Relaxed structures from a DFT study of P substituting for W at the coincidence interface of tetragonal WSi2(110) with Ta-terminated WC-type TaN(0001)

They can include metastable forms and reference structures, such as a clean host or a free molecule. Learned potentials proposed many of the starting structures, and made any amorphous part.

A periodic cell (N27PSi48Ta36W23), relaxed in r2SCAN with the first 30 atoms held:
135
Lattice="9.0291 0 0 4.4596 7.8509 0 -0.1231 0.2119 24.719" pbc="T T T"
Si 3.441 1.453 0.026
Si 12.507 6.702 0.018
N 5.983 5.327 20.612
N 1.55 2.692 20.703
N 4.555 2.67 20.68
N 7.56 2.696 20.681
N 3.017 5.288 20.718
N 9.033 5.284 20.68
N 4.517 7.924 20.723
N 7.547 7.917 20.694
N 10.522 7.92 20.73
Ta 7.423 4.5 22.035
Ta 6.108 1.781 22.132
Ta 4.52 4.399 22.071
Ta 9.045 6.99 22.148
Ta 6.052 7.072 22.096
Ta 3.102 1.817 22.225
Ta 9.1 1.89 22.154
Ta 10.508 4.349 22.18
Ta 12.052 7.009 22.234
Si 5.632 5.585 24.294
Si 10.167 2.918 24.442
Si 5.564 3.06 24.399
Si 10.132 5.704 24.447
Si 7.736 6.951 24.427
W 5.571 0.404 24.542
Si 7.836 1.638 24.463
W 3.317 4.338 24.533
W 1.064 0.369 24.561
W 7.966 4.25 24.55
Si 6.829 3.454 2.021
Si 2.289 0.817 2.119
Si 6.82 0.835 2.063
W 9.08 2.129 2.086
W 4.574 2.155 2.083
Si 2.297 3.456 2.057
Si 4.554 4.757 2.051
Si 9.064 4.753 2.057
W 6.801 6.057 2.067
W 11.298 6.065 2.089
Si 4.546 7.379 2.127
Si 9.038 7.372 2.062
W 5.675 0.18 4.343
Si 3.421 1.5 4.343
Si 7.932 1.502 4.334
Si 5.657 2.799 4.35
Si 10.158 2.796 4.339
W 3.39 4.114 4.343
W 7.907 4.11 4.345
Si 5.654 5.418 4.331
Si 7.878 6.715 4.329
W 1.162 0.179 4.364
Si 10.158 5.421 4.36
Si 12.387 6.72 4.362
Si 6.765 0.844 6.605
W 4.502 2.144 6.597
W 9.013 2.146 6.615
Si 2.239 3.459 6.6
Si 6.758 3.459 6.621
Si 4.479 4.76 6.599
Si 8.988 4.758 6.624
W 6.733 6.081 6.604
W 11.25 6.08 6.648
Si 4.48 7.399 6.63
Si 8.99 7.393 6.606
Si 2.247 0.843 6.65
Si 5.603 5.445 8.833
W 1.127 0.225 8.915
W 5.623 0.195 8.904
Si 3.38 1.53 8.905
Si 7.852 1.506 8.91
Si 5.551 2.787 8.858
Si 10.093 2.815 8.898
W 3.314 4.117 8.861
W 7.818 4.122 8.873
Si 10.09 5.419 8.92
Si 7.82 6.731 8.861
Si 12.365 6.747 8.925
Si 4.462 4.929 10.939
Si 8.922 7.432 10.99
W 8.861 2.257 11.094
W 6.694 6.075 11.117
Si 2.233 3.326 11.172
Si 6.795 3.598 11.229
W 11.282 6.008 11.152
Si 6.758 0.688 11.267
Si 8.984 4.869 11.257
Si 2.039 0.803 11.359
Si 4.443 7.446 11.428
P 4.756 2.736 11.73
Ta 3.181 1.89 13.445
Ta 6.238 1.885 13.507
Ta 10.535 4.39 13.494
Ta 4.641 4.535 13.533
Ta 9.089 7.012 13.474
Ta 9.182 1.68 13.629
Ta 7.698 4.441 13.557
Ta 12.039 7.036 13.629
Ta 6.095 7.074 13.617
N 1.632 2.689 14.98
N 4.633 2.707 14.973
N 7.663 2.678 15.008
N 3.075 5.307 14.987
N 6.105 5.316 15.002
N 9.116 5.296 15.006
N 7.595 7.929 14.985
N 10.584 7.93 14.997
N 4.567 7.875 15.072
Ta 3.11 1.816 16.388
Ta 6.112 1.816 16.401
Ta 9.127 1.806 16.435
Ta 4.587 4.431 16.399
Ta 7.602 4.425 16.404
Ta 10.612 4.424 16.401
Ta 6.076 7.046 16.432
Ta 12.084 7.042 16.445
Ta 9.082 7.055 16.398
N 4.581 2.679 17.831
N 7.595 2.681 17.842
N 6.067 5.3 17.831
N 9.085 5.307 17.835
N 7.567 7.929 17.842
N 1.585 2.683 17.852
N 3.052 5.301 17.851
N 4.539 7.92 17.869
N 10.561 7.919 17.852
Ta 4.545 4.43 19.249
Ta 7.556 4.431 19.246
Ta 3.074 1.81 19.284
Ta 6.081 1.812 19.271
Ta 9.087 1.81 19.293
Ta 10.57 4.431 19.285
Ta 9.052 7.042 19.276
Ta 12.056 7.048 19.308
Ta 6.036 7.054 19.265

A periodic cell (N27PSi48Ta36W23), relaxed in r2SCAN with the first 30 atoms held:
135
Lattice="9.0291 0 0 4.4596 7.8509 0 -0.1231 0.2119 24.719" pbc="T T T"
Si 3.441 1.453 0.026
Si 12.507 6.702 0.018
N 5.983 5.327 20.612
N 1.55 2.692 20.703
N 4.555 2.67 20.68
N 7.56 2.696 20.681
N 3.017 5.288 20.718
N 9.033 5.284 20.68
N 4.517 7.924 20.723
N 7.547 7.917 20.694
N 10.522 7.92 20.73
Ta 7.423 4.5 22.035
Ta 6.108 1.781 22.132
Ta 4.52 4.399 22.071
Ta 9.045 6.99 22.148
Ta 6.052 7.072 22.096
Ta 3.102 1.817 22.225
Ta 9.1 1.89 22.154
Ta 10.508 4.349 22.18
Ta 12.052 7.009 22.234
Si 5.632 5.585 24.294
Si 10.167 2.918 24.442
Si 5.564 3.06 24.399
Si 10.132 5.704 24.447
Si 7.736 6.951 24.427
W 5.571 0.404 24.542
Si 7.836 1.638 24.463
W 3.317 4.338 24.533
W 1.064 0.369 24.561
W 7.966 4.25 24.55
Si 6.86 3.453 2.023
Si 4.588 4.758 2.045
Si 9.098 4.753 2.05
Si 2.323 0.817 2.122
Si 6.852 0.836 2.062
W 9.115 2.13 2.081
W 4.606 2.155 2.076
Si 2.33 3.456 2.06
W 6.835 6.059 2.065
W 11.33 6.065 2.089
Si 4.579 7.379 2.123
Si 9.071 7.374 2.062
W 5.734 0.185 4.342
Si 3.484 1.5 4.346
Si 7.993 1.503 4.337
Si 5.718 2.8 4.343
Si 10.22 2.796 4.335
W 3.456 4.111 4.335
W 7.972 4.106 4.337
Si 5.717 5.42 4.333
Si 7.942 6.716 4.324
W 1.22 0.186 4.354
Si 10.22 5.422 4.356
Si 12.45 6.72 4.351
Si 2.334 0.833 6.622
Si 6.855 0.838 6.604
W 4.593 2.147 6.604
W 9.109 2.147 6.629
Si 2.331 3.464 6.59
Si 6.851 3.468 6.603
Si 4.573 4.769 6.605
Si 9.078 4.77 6.608
W 6.818 6.085 6.58
W 11.343 6.08 6.615
Si 4.564 7.392 6.621
Si 9.077 7.388 6.633
W 3.459 4.115 8.848
W 7.965 4.131 8.84
Si 5.753 5.47 8.843
W 1.205 0.217 8.91
W 5.747 0.195 8.882
Si 3.463 1.493 8.868
Si 7.974 1.514 8.926
Si 5.713 2.809 8.859
Si 10.23 2.826 8.913
Si 10.222 5.431 8.875
Si 12.481 6.738 8.923
Si 7.876 6.699 8.951
Si 9.031 7.364 10.949
Si 4.399 4.661 10.978
W 4.566 2.105 11.111
W 9.043 2.355 11.133
Si 6.808 3.331 11.133
W 11.364 6.041 11.133
Si 2.363 0.606 11.225
Si 2.334 3.392 11.233
Si 9.04 4.924 11.214
Si 6.821 0.751 11.312
Si 4.528 7.648 11.393
P 6.206 5.468 11.856
Ta 2.998 1.806 13.528
Ta 4.486 4.411 13.504
Ta 7.616 4.386 13.519
Ta 10.472 4.405 13.52
Ta 9.101 7.071 13.48
Ta 6.051 1.841 13.573
Ta 6.054 7.093 13.57
Ta 12.008 7.051 13.603
Ta 9.051 1.692 13.652
N 1.524 2.679 15.002
N 4.53 2.662 14.974
N 7.572 2.674 15.019
N 3.007 5.296 14.981
N 6.028 5.281 14.989
N 9.05 5.3 14.983
N 7.541 7.936 15
N 10.525 7.915 15.005
N 4.517 7.862 15.069
Ta 3.044 1.807 16.413
Ta 6.057 1.809 16.418
Ta 9.066 1.797 16.445
Ta 4.529 4.419 16.395
Ta 7.54 4.423 16.394
Ta 10.554 4.42 16.405
Ta 6.024 7.03 16.421
Ta 9.03 7.043 16.401
Ta 12.04 7.031 16.44
N 4.541 2.676 17.84
N 7.554 2.678 17.847
N 3.018 5.296 17.849
N 6.029 5.294 17.824
N 9.044 5.301 17.832
N 7.527 7.918 17.846
N 1.543 2.679 17.859
N 4.504 7.908 17.867
N 10.527 7.909 17.854
Ta 4.525 4.428 19.249
Ta 7.536 4.428 19.244
Ta 3.054 1.807 19.292
Ta 6.062 1.808 19.277
Ta 9.067 1.808 19.296
Ta 10.55 4.429 19.287
Ta 6.016 7.05 19.264
Ta 9.032 7.038 19.277
Ta 12.038 7.044 19.308

A periodic cell (N27PSi48Ta36W23), relaxed in r2SCAN with the first 30 atoms held:
135
Lattice="9.0291 0 0 4.4596 7.8509 0 -0.1231 0.2119 24.719" pbc="T T T"
Si 3.441 1.453 0.026
Si 12.507 6.702 0.018
N 5.983 5.327 20.612
N 1.55 2.692 20.703
N 4.555 2.67 20.68
N 7.56 2.696 20.681
N 3.017 5.288 20.718
N 9.033 5.284 20.68
N 4.517 7.924 20.723
N 7.547 7.917 20.694
N 10.522 7.92 20.73
Ta 7.423 4.5 22.035
Ta 6.108 1.781 22.132
Ta 4.52 4.399 22.071
Ta 9.045 6.99 22.148
Ta 6.052 7.072 22.096
Ta 3.102 1.817 22.225
Ta 9.1 1.89 22.154
Ta 10.508 4.349 22.18
Ta 12.052 7.009 22.234
Si 5.632 5.585 24.294
Si 10.167 2.918 24.442
Si 5.564 3.06 24.399
Si 10.132 5.704 24.447
Si 7.736 6.951 24.427
W 5.571 0.404 24.542
Si 7.836 1.638 24.463
W 3.317 4.338 24.533
W 1.064 0.369 24.561
W 7.966 4.25 24.55
Si 6.869 3.466 2.03
Si 4.598 4.769 2.048
Si 2.333 0.83 2.127
Si 6.862 0.849 2.062
W 9.126 2.143 2.087
W 4.615 2.166 2.078
Si 2.341 3.469 2.063
Si 9.105 4.765 2.05
W 6.844 6.072 2.07
W 11.339 6.078 2.095
Si 4.589 7.392 2.123
Si 9.08 7.387 2.068
W 5.751 0.215 4.35
Si 8.013 1.528 4.341
Si 10.239 2.822 4.338
W 3.476 4.131 4.339
W 7.986 4.134 4.346
Si 5.732 5.441 4.336
Si 7.957 6.738 4.329
W 1.241 0.204 4.366
Si 3.503 1.527 4.357
Si 5.737 2.825 4.358
Si 10.238 5.444 4.361
Si 12.47 6.744 4.352
Si 2.352 0.872 6.636
Si 6.89 0.879 6.611
W 4.617 2.189 6.644
W 9.14 2.192 6.617
Si 2.357 3.502 6.602
Si 6.886 3.5 6.631
Si 4.591 4.802 6.606
Si 9.113 4.798 6.628
W 6.847 6.112 6.605
W 11.371 6.112 6.607
Si 4.585 7.429 6.649
Si 9.109 7.424 6.607
Si 7.955 6.761 8.839
W 1.229 0.242 8.911
W 5.783 0.249 8.866
Si 3.484 1.534 8.907
Si 8.034 1.574 8.92
Si 5.756 2.852 8.922
Si 10.274 2.875 8.902
W 3.478 4.165 8.893
W 8.015 4.187 8.897
Si 5.734 5.476 8.855
Si 10.295 5.504 8.867
Si 12.459 6.782 8.946
Si 8.964 7.469 10.935
Si 4.516 4.939 11.001
W 4.632 2.086 11.126
W 9.203 2.359 11.119
W 6.785 6.104 11.102
Si 7.006 0.864 11.229
Si 6.733 3.477 11.248
Si 2.334 0.805 11.27
Si 2.546 3.454 11.286
Si 8.851 4.791 11.311
Si 4.599 7.585 11.401
P 10.65 6.072 11.693
Ta 4.55 4.381 13.457
Ta 10.403 4.358 13.503
Ta 8.961 7.032 13.509
Ta 11.994 7.001 13.488
Ta 9.028 1.659 13.637
Ta 2.999 1.829 13.569
Ta 6.022 1.787 13.552
Ta 7.563 4.362 13.57
Ta 6.029 7.039 13.596
N 2.998 5.25 14.934
N 1.488 2.639 15.016
N 4.525 2.63 14.983
N 7.539 2.636 15.018
N 6.016 5.279 14.985
N 9.018 5.288 14.994
N 7.496 7.912 15.008
N 10.507 7.891 14.983
N 4.486 7.841 15.055
Ta 3.026 1.787 16.419
Ta 6.04 1.783 16.414
Ta 9.047 1.777 16.443
Ta 4.512 4.399 16.378
Ta 7.52 4.403 16.406
Ta 10.536 4.399 16.397
Ta 6 7.015 16.425
Ta 9.016 7.024 16.403
Ta 12.017 7.007 16.406
N 4.529 2.663 17.839
N 7.541 2.662 17.848
N 3.005 5.284 17.832
N 6.011 5.279 17.825
N 9.034 5.286 17.832
N 7.514 7.904 17.849
N 10.519 7.894 17.846
N 1.528 2.666 17.859
N 4.485 7.893 17.86
Ta 4.518 4.421 19.245
Ta 7.528 4.421 19.246
Ta 3.048 1.801 19.293
Ta 6.055 1.801 19.275
Ta 9.059 1.8 19.294
Ta 10.544 4.422 19.283
Ta 6.007 7.043 19.263
Ta 9.026 7.031 19.277
Ta 12.031 7.036 19.299

A periodic cell (N27PSi48Ta36W23), relaxed in r2SCAN with the first 30 atoms held:
135
Lattice="9.0291 0 0 4.4596 7.8509 0 -0.1231 0.2119 24.719" pbc="T T T"
Si 3.441 1.453 0.026
Si 12.507 6.702 0.018
N 5.983 5.327 20.612
N 1.55 2.692 20.703
N 4.555 2.67 20.68
N 7.56 2.696 20.681
N 3.017 5.288 20.718
N 9.033 5.284 20.68
N 4.517 7.924 20.723
N 7.547 7.917 20.694
N 10.522 7.92 20.73
Ta 7.423 4.5 22.035
Ta 6.108 1.781 22.132
Ta 4.52 4.399 22.071
Ta 9.045 6.99 22.148
Ta 6.052 7.072 22.096
Ta 3.102 1.817 22.225
Ta 9.1 1.89 22.154
Ta 10.508 4.349 22.18
Ta 12.052 7.009 22.234
Si 5.632 5.585 24.294
Si 10.167 2.918 24.442
Si 5.564 3.06 24.399
Si 10.132 5.704 24.447
Si 7.736 6.951 24.427
W 5.571 0.404 24.542
Si 7.836 1.638 24.463
W 3.317 4.338 24.533
W 1.064 0.369 24.561
W 7.966 4.25 24.55
Si 6.855 3.417 2.024
Si 4.581 4.721 2.048
Si 2.317 0.778 2.124
Si 6.845 0.8 2.065
W 4.598 2.119 2.089
W 9.107 2.091 2.092
Si 2.324 3.421 2.06
Si 9.09 4.715 2.057
W 6.827 6.022 2.077
W 11.325 6.029 2.097
Si 4.574 7.341 2.127
Si 9.064 7.337 2.062
Si 7.982 1.434 4.335
Si 10.205 2.727 4.336
W 3.442 4.041 4.35
Si 5.701 5.348 4.336
Si 7.927 6.644 4.335
W 1.21 0.11 4.374
W 5.724 0.117 4.356
Si 3.473 1.43 4.355
Si 5.705 2.731 4.359
W 7.955 4.039 4.354
Si 10.207 5.353 4.363
Si 12.438 6.649 4.364
Si 2.313 0.735 6.637
Si 6.839 0.739 6.611
W 4.572 2.042 6.634
W 9.086 2.057 6.638
Si 2.319 3.364 6.582
Si 6.831 3.358 6.629
Si 4.535 4.656 6.624
Si 9.062 4.658 6.625
W 6.806 5.965 6.622
W 11.315 5.981 6.636
Si 4.545 7.293 6.648
Si 9.073 7.295 6.618
Si 5.674 5.31 8.839
Si 7.891 6.599 8.823
W 5.751 0.088 8.911
Si 3.444 1.369 8.907
Si 7.955 1.407 8.908
Si 5.692 2.679 8.929
Si 10.203 2.742 8.851
W 3.398 3.977 8.866
W 7.921 4.003 8.91
Si 10.183 5.29 8.912
Si 12.436 6.608 8.94
W 5.644 7.911 8.9
P 9.573 1.685 10.819
Si 4.589 4.567 10.912
Si 8.991 7.149 10.894
W 6.761 5.933 11.089
W 4.55 1.991 11.164
W 11.316 5.829 11.174
Si 6.781 3.374 11.322
Si 8.972 4.706 11.326
Si 2.474 0.537 11.431
Si 2.419 3.285 11.444
Si 6.567 0.476 11.463
Si 4.546 6.956 11.47
Ta 9.092 7.141 13.438
Ta 9.117 1.854 13.463
Ta 4.539 4.511 13.452
Ta 3.057 1.867 13.612
Ta 6.136 1.902 13.56
Ta 7.616 4.475 13.571
Ta 10.507 4.48 13.559
Ta 6.081 7.141 13.603
Ta 12.055 7.179 13.589
N 0.072 0.146 15.005
N 3.098 0.134 15.02
N 6.088 0.135 15.005
N 1.537 2.734 15.001
N 4.575 2.749 14.977
N 7.606 2.734 14.995
N 3.039 5.362 14.971
N 6.054 5.364 14.979
N 9.079 5.371 15.007
Ta 3.067 1.861 16.426
Ta 6.077 1.864 16.41
Ta 9.086 1.86 16.409
Ta 4.552 4.479 16.379
Ta 7.563 4.481 16.399
Ta 10.574 4.476 16.412
Ta 6.042 7.095 16.418
Ta 9.053 7.096 16.4
Ta 12.059 7.093 16.422
N 4.559 2.718 17.839
N 7.573 2.714 17.837
N 3.035 5.338 17.843
N 6.039 5.334 17.823
N 9.059 5.34 17.838
N 10.542 7.947 17.849
N 7.541 7.953 17.849
N 1.551 2.715 17.855
N 4.517 7.954 17.851
Ta 7.543 4.449 19.244
Ta 4.532 4.45 19.245
Ta 3.061 1.827 19.293
Ta 6.07 1.829 19.273
Ta 9.073 1.828 19.287
Ta 10.558 4.449 19.287
Ta 6.022 7.07 19.261
Ta 9.04 7.059 19.278
Ta 12.046 7.065 19.301

A periodic cell (N27PSi48Ta36W23), relaxed in r2SCAN with the first 30 atoms held:
135
Lattice="9.0291 0 0 4.4596 7.8509 0 -0.1231 0.2119 24.719" pbc="T T T"
Si 3.441 1.453 0.026
Si 12.507 6.702 0.018
N 5.983 5.327 20.612
N 1.55 2.692 20.703
N 4.555 2.67 20.68
N 7.56 2.696 20.681
N 3.017 5.288 20.718
N 9.033 5.284 20.68
N 4.517 7.924 20.723
N 7.547 7.917 20.694
N 10.522 7.92 20.73
Ta 7.423 4.5 22.035
Ta 6.108 1.781 22.132
Ta 4.52 4.399 22.071
Ta 9.045 6.99 22.148
Ta 6.052 7.072 22.096
Ta 3.102 1.817 22.225
Ta 9.1 1.89 22.154
Ta 10.508 4.349 22.18
Ta 12.052 7.009 22.234
Si 5.632 5.585 24.294
Si 10.167 2.918 24.442
Si 5.564 3.06 24.399
Si 10.132 5.704 24.447
Si 7.736 6.951 24.427
W 5.571 0.404 24.542
Si 7.836 1.638 24.463
W 3.317 4.338 24.533
W 1.064 0.369 24.561
W 7.966 4.25 24.55
Si 6.861 3.406 2.024
Si 4.587 4.71 2.049
Si 2.323 0.768 2.124
Si 6.85 0.789 2.065
W 4.604 2.108 2.091
W 9.112 2.082 2.093
Si 2.33 3.41 2.061
Si 9.096 4.705 2.057
W 6.834 6.011 2.079
W 11.33 6.018 2.097
Si 4.581 7.33 2.127
Si 9.07 7.327 2.062
Si 7.994 1.413 4.335
Si 10.217 2.706 4.337
Si 5.712 5.327 4.336
Si 7.938 6.626 4.335
W 1.221 0.091 4.373
W 5.735 0.096 4.358
Si 3.486 1.411 4.357
Si 5.718 2.711 4.363
W 3.453 4.022 4.352
W 7.966 4.019 4.359
Si 10.216 5.331 4.363
Si 12.448 6.628 4.362
Si 2.335 0.709 6.632
Si 6.854 0.711 6.609
W 4.596 2.016 6.636
W 9.111 2.012 6.643
Si 2.334 3.337 6.585
Si 6.854 3.332 6.64
Si 4.552 4.624 6.626
Si 9.073 4.627 6.633
W 11.326 5.947 6.639
W 6.812 5.954 6.624
Si 4.556 7.259 6.636
Si 9.089 7.266 6.62
Si 5.707 5.251 8.838
Si 7.925 6.542 8.823
Si 3.459 1.326 8.917
Si 8.008 1.311 8.905
Si 5.72 2.634 8.933
Si 10.281 2.608 8.855
W 3.422 3.927 8.874
W 7.953 3.947 8.9
Si 10.21 5.253 8.909
Si 12.461 6.562 8.936
W 5.684 7.845 8.92
W 10.238 7.892 8.913
P 9.034 2.502 10.8
Si 4.565 4.625 10.915
Si 8.969 7.184 10.897
W 6.809 5.843 11.091
W 4.536 1.978 11.167
W 11.335 5.846 11.171
Si 2.373 0.518 11.321
Si 4.608 7.12 11.326
Si 9.036 4.776 11.415
Si 6.566 0.481 11.463
Si 2.426 3.34 11.458
Si 6.619 3.395 11.464
Ta 9.08 7.167 13.439
Ta 9.078 1.922 13.46
Ta 4.526 4.519 13.455
Ta 2.997 1.863 13.563
Ta 6.108 1.9 13.585
Ta 7.59 4.531 13.604
Ta 10.523 4.527 13.6
Ta 6.043 7.191 13.572
Ta 12.072 7.203 13.561
N 6.085 0.143 15.003
N 0.063 0.17 14.995
N 3.086 0.151 15.006
N 1.524 2.755 14.998
N 4.552 2.759 14.971
N 7.585 2.755 15.002
N 3.037 5.381 14.976
N 6.043 5.382 14.978
N 9.068 5.388 15.022
Ta 3.058 1.874 16.412
Ta 6.067 1.875 16.413
Ta 9.078 1.874 16.407
Ta 4.542 4.492 16.378
Ta 7.555 4.493 16.412
Ta 10.565 4.489 16.423
Ta 6.034 7.106 16.406
Ta 9.044 7.111 16.4
Ta 12.053 7.106 16.416
N 4.55 2.726 17.836
N 7.567 2.721 17.839
N 3.031 5.349 17.844
N 6.031 5.345 17.823
N 9.053 5.351 17.843
N 4.513 7.962 17.848
N 7.534 7.963 17.843
N 10.537 7.955 17.848
N 1.547 2.722 17.853
Ta 4.529 4.455 19.245
Ta 7.539 4.454 19.246
Ta 3.058 1.832 19.29
Ta 6.066 1.834 19.273
Ta 9.071 1.832 19.286
Ta 10.555 4.454 19.289
Ta 6.019 7.075 19.259
Ta 9.037 7.064 19.277
Ta 12.043 7.07 19.3

A slab (N27PSi48Ta36W23), relaxed in r2SCAN with the first 30 atoms held:
135
Lattice="9.0291 0 0 4.4596 7.8509 0 0 0 35.37" pbc="T T F"
N 3.087 0.066 13.647
N 4.555 2.67 13.633
N 7.56 2.696 13.634
N 5.983 5.327 13.565
N 9.033 5.284 13.633
N 0.057 0.073 13.676
N 6.062 0.069 13.683
N 1.55 2.692 13.656
N 3.017 5.288 13.671
Ta 4.52 4.399 15.024
Ta 7.423 4.5 14.988
Ta 6.052 7.072 15.049
Ta 6.108 1.781 15.085
Ta 9.1 1.89 15.107
Ta 10.508 4.349 15.133
Ta 9.045 6.99 15.101
Ta 3.102 1.817 15.178
Ta 12.052 7.009 15.187
Si 5.632 5.585 17.247
Si 7.836 1.638 17.416
Si 10.167 2.918 17.395
Si 5.564 3.06 17.352
Si 10.132 5.704 17.4
Si 7.736 6.951 17.38
W 1.064 0.369 17.514
W 5.571 0.404 17.495
W 7.966 4.25 17.503
W 3.317 4.338 17.486
Si 3.318 1.665 17.698
Si 12.384 6.914 17.69
P 1.57 2.704 4.733
Ta 3.086 1.79 6.474
Ta 6.062 1.8 6.521
Ta 9.037 1.796 6.474
Ta 4.555 4.444 6.505
Ta 7.52 4.446 6.508
Ta 10.552 4.476 6.475
Ta 6.022 7.021 6.51
Ta 9.045 7.055 6.522
Ta 12.031 7.058 6.524
N 1.536 2.686 7.939
N 0.045 0.06 7.981
N 3.063 0.058 7.979
N 6.071 0.069 7.986
N 4.556 2.687 7.978
N 7.546 2.687 7.977
N 3.027 5.313 7.98
N 6.031 5.304 7.961
N 9.036 5.313 7.978
Ta 3.046 1.812 9.354
Ta 6.056 1.812 9.367
Ta 9.067 1.813 9.354
Ta 4.528 4.428 9.352
Ta 7.545 4.428 9.35
Ta 10.552 4.43 9.354
Ta 9.029 7.047 9.369
Ta 12.038 7.047 9.376
Ta 6.018 7.052 9.355
N 0.043 0.071 10.808
N 3.06 0.076 10.802
N 6.073 0.065 10.816
N 1.539 2.682 10.804
N 4.539 2.679 10.799
N 7.559 2.681 10.796
N 3.015 5.306 10.806
N 6.028 5.305 10.782
N 9.046 5.301 10.797
Ta 3.053 1.81 12.241
Ta 6.063 1.812 12.229
Ta 9.067 1.811 12.237
Ta 4.524 4.433 12.204
Ta 7.535 4.431 12.198
Ta 10.55 4.431 12.238
Ta 9.033 7.042 12.234
Ta 6.013 7.054 12.212
Ta 12.038 7.048 12.257
Si 6.732 1.041 19.736
W 4.485 2.36 19.749
Si 2.208 3.66 19.735
Si 6.738 3.658 19.702
Si 4.466 4.962 19.726
Si 8.976 4.957 19.727
W 6.712 6.263 19.731
Si 8.948 7.578 19.741
Si 2.203 1.022 19.799
W 8.994 2.334 19.754
W 11.208 6.269 19.761
Si 4.457 7.582 19.8
W 1.109 0.369 22.025
W 5.616 0.383 22.017
Si 3.364 1.699 22.023
Si 7.874 1.7 22.017
Si 5.6 2.997 22.025
Si 10.101 2.995 22.019
W 3.335 4.308 22.013
W 7.844 4.313 22.005
Si 5.594 5.614 22.017
Si 10.099 5.616 22.032
Si 7.821 6.912 22.012
Si 12.331 6.918 22.028
Si 2.221 1.038 24.291
Si 6.748 1.038 24.314
W 4.477 2.344 24.279
W 8.991 2.342 24.258
Si 2.205 3.649 24.314
Si 6.735 3.648 24.285
Si 8.969 4.949 24.287
Si 4.447 4.953 24.287
W 6.706 6.268 24.299
W 11.219 6.267 24.281
Si 4.44 7.585 24.293
Si 8.964 7.583 24.288
W 1.098 0.39 26.533
W 5.64 0.392 26.548
W 3.313 4.293 26.549
W 7.854 4.295 26.533
Si 3.363 1.692 26.563
Si 7.912 1.715 26.646
Si 5.592 2.993 26.562
Si 10.07 2.97 26.646
Si 5.585 5.616 26.582
Si 10.103 5.619 26.562
Si 7.827 6.92 26.582
Si 12.336 6.915 26.564
W 4.478 2.343 28.702
W 6.705 6.27 28.704
W 11.219 6.266 28.702
Si 2.229 0.988 28.794
Si 6.71 1.013 28.848
Si 2.245 3.669 28.848
Si 6.725 3.701 28.794
Si 8.929 4.984 28.794
Si 4.48 7.553 28.794
Si 4.412 4.932 28.887
Si 9.001 7.603 28.887

A slab (N27PSi48Ta36W23), relaxed in r2SCAN with the first 30 atoms held:
135
Lattice="9.0291 0 0 4.4596 7.8509 0 0 0 35.37" pbc="T T F"
N 3.087 0.066 13.647
N 4.555 2.67 13.633
N 7.56 2.696 13.634
N 5.983 5.327 13.565
N 9.033 5.284 13.633
N 0.057 0.073 13.676
N 6.062 0.069 13.683
N 1.55 2.692 13.656
N 3.017 5.288 13.671
Ta 4.52 4.399 15.024
Ta 7.423 4.5 14.988
Ta 6.052 7.072 15.049
Ta 6.108 1.781 15.085
Ta 9.1 1.89 15.107
Ta 10.508 4.349 15.133
Ta 9.045 6.99 15.101
Ta 3.102 1.817 15.178
Ta 12.052 7.009 15.187
Si 5.632 5.585 17.247
Si 7.836 1.638 17.416
Si 10.167 2.918 17.395
Si 5.564 3.06 17.352
Si 10.132 5.704 17.4
Si 7.736 6.951 17.38
W 1.064 0.369 17.514
W 5.571 0.404 17.495
W 7.966 4.25 17.503
W 3.317 4.338 17.486
Si 3.318 1.665 17.698
Si 12.384 6.914 17.69
Ta 3.048 1.815 6.507
Ta 6.058 1.813 6.505
Ta 9.068 1.814 6.508
Ta 4.533 4.432 6.502
Ta 7.545 4.431 6.5
Ta 10.555 4.432 6.508
Ta 9.032 7.049 6.506
Ta 12.04 7.049 6.509
Ta 6.021 7.05 6.503
N 0.047 0.07 7.974
N 3.06 0.07 7.971
N 6.07 0.068 7.974
N 1.536 2.686 7.975
N 4.545 2.684 7.97
N 7.556 2.684 7.97
N 3.02 5.305 7.973
N 6.031 5.304 7.964
N 9.044 5.304 7.97
Ta 7.543 4.43 9.348
Ta 3.046 1.813 9.363
Ta 6.056 1.812 9.359
Ta 9.066 1.813 9.363
Ta 4.531 4.43 9.351
Ta 10.552 4.43 9.363
Ta 6.019 7.049 9.354
Ta 9.03 7.048 9.361
Ta 12.037 7.048 9.367
N 0.042 0.069 10.807
N 3.061 0.074 10.802
N 6.072 0.066 10.808
N 1.539 2.682 10.812
N 4.541 2.679 10.798
N 7.557 2.681 10.795
N 3.016 5.309 10.805
N 6.028 5.305 10.781
N 9.045 5.303 10.796
Ta 3.053 1.81 12.245
Ta 6.063 1.812 12.227
Ta 9.066 1.811 12.241
Ta 4.524 4.433 12.204
Ta 7.535 4.431 12.198
Ta 10.55 4.431 12.241
Ta 9.032 7.042 12.232
Ta 6.014 7.054 12.212
Ta 12.038 7.048 12.255
Si 6.732 1.04 19.734
Si 2.21 3.66 19.733
Si 6.738 3.658 19.699
Si 4.468 4.963 19.723
Si 8.976 4.957 19.726
W 6.713 6.263 19.737
Si 8.948 7.578 19.738
Si 2.203 1.02 19.799
W 8.995 2.333 19.757
W 4.484 2.359 19.752
W 11.209 6.27 19.764
Si 4.459 7.582 19.799
W 1.109 0.371 22.033
W 5.617 0.384 22.017
Si 3.362 1.697 22.026
Si 7.876 1.699 22.01
Si 5.597 2.997 22.023
Si 10.102 2.993 22.012
W 3.336 4.309 22.014
W 7.848 4.31 22.01
Si 5.595 5.615 22.015
Si 10.102 5.62 22.029
Si 7.821 6.912 22.009
Si 12.336 6.919 22.031
Si 2.216 1.028 24.319
Si 6.74 1.034 24.288
W 4.466 2.343 24.283
W 8.994 2.341 24.273
Si 6.73 3.649 24.275
Si 2.215 3.655 24.289
Si 4.448 4.96 24.286
Si 8.973 4.956 24.275
W 6.709 6.265 24.299
W 11.228 6.277 24.286
Si 4.453 7.586 24.321
Si 8.96 7.587 24.287
W 5.633 0.404 26.534
Si 5.572 3.001 26.543
W 3.309 4.307 26.534
W 7.858 4.292 26.512
Si 10.109 5.642 26.543
W 1.085 0.416 26.624
Si 3.353 1.687 26.609
Si 7.864 1.724 26.558
Si 10.088 3.019 26.558
Si 5.585 5.616 26.565
Si 7.829 6.922 26.566
Si 12.348 6.922 26.61
W 4.469 2.342 28.712
Si 6.702 3.707 28.736
Si 8.938 5.009 28.737
W 6.746 6.202 28.681
W 11.228 6.276 28.712
Si 6.585 0.944 28.915
P 9.366 1.704 28.862
Si 2.369 3.745 28.915
Si 4.483 4.893 28.86
Si 9.003 7.524 28.86
Si 2.42 0.822 29.081
Si 4.532 7.308 29.082
